Calculated properties

LAK on r2SCAN geometries gives an O atom (bonded to 2 In and 1 Ga at 1.85 to 2.14 Å) (the higher in coupling of 2 such) in InGaZnO4 quenched into the amorphous state at 270 K ps⁻¹ (non-defective cell, melt-quench realization 5) (remark: such values missed their lab check; a learned potential made the glass) a nuclear quadrupole coupling constant C_Q of ¹⁷O of 4.94 MHz.